[r2SCAN] orthorhombic Ba3O4Zn(010) slab in Cmc21: surface energy per unit area = 0.36 J/m^2
[rev-vdW-DF2] tetragonal AsSTh in P4/nmm: cell volume per atom = 22.3 Å³/atom
[HSE06] monoclinic GeSc2Te4 in C2/m: theoretical minimum direct band gap = 1.29 eV
[r²SCAN+rVV10] orthorhombic Ga3Zr2 in Fdd2: E_form = -0.71 eV atom⁻¹